We ran rev-vdW-DF2 on BiPt₂Sb [P6̄m2] and found that its ΔHf is -0.3 eV/atom. We ran DFT (r2SCAN) on CuO₂Pt [Pmmm] and found that its magnetic moment per atom is 0.0 μB/atom.